Crystal; Symmetry; Case; Method; Remark; Result
TaWGeSi3; P4mm; -1.6% biaxial strain in the (100) plane; r²SCAN; -; volume per atom 14.1 Å³/atom
orthorhombic intermetallic Ta3MoRu4Au4; Imm2; -; MACE-MPA-0 (machine-learned potential); doubtful: the cell and its end members may not have kept one structure; energy of mixing ΔE_mix (reference states: TaRuAu and MoRuAu, both in space group I4mm) 8.221 meV per atom
AgRhSnS4; Imma; -; PBE0-1/3; -; calculated Eg 2.99 eV
monoclinic Cd3Zn3Te5Se; Cm; -; rVV10; -; "hole conductivity effective mass (directional harmonic mean) 0.522 m0; arithmetic mean of the Voigt and Reuss shear moduli 13.29 GPa; isotropic Young's modulus in the Voigt–Reuss–Hill (VRH) scheme 35.19 GPa; isotropic Poisson ratio (VRH) 0.324"